{"formula": "ErFeC2", "sg": "Amm2, #38", "xc": "r2SCAN meta-GGA", "remark": "4f moments left out", "maximum on-site magnetic moment [μB]": 1.63, "magnetization [T]": 0.00, "unsigned degree of spin polarisation at EF [%]": 0.0, "energetic preference for ferromagnetism over the lowest-lying alternative ordering [meV per magnetic atom]": -5}